Computed values

We ran r²SCAN on interstitial Ar in Pd (Fm-3m) (most stable site, Ar takes a site of Pd and pushes that atom out, Ar next to 13 Pd, host Pd displaced off the lattice sites) (remark: run without spin, though r2SCAN would give the crystal moments) and found that its Ar LVM energy (lowest of 3 modes, fixed host) is 20 meV, its second-lowest of the three local vibrational mode energies of Ar (host atoms fixed) is 22 meV and its highest vibrational mode energy ħω of Ar (host atoms fixed) is 22 meV. We ran r²SCAN on interstitial Ar in RhSi (Pnma, #62) (most stable configuration, Ar on the site of a displaced Si atom, 4 Rh and 3 Si neighboring Ar, host Si left off lattice positions) and found that its Ar LVM energy (lowest of 3 modes, fixed host) is 20 meV, its second-lowest of the three local vibrational mode energies of Ar (host atoms fixed) is 34 meV and its highest vibrational mode energy ħω of Ar (host atoms fixed) is 42 meV.